Simulation summary

Cu3CS4 (I-42m) by LDA => near-Fermi-level density of states (DOS, window half-width ≈ 0.2 eV) 0.632 states/eV per atom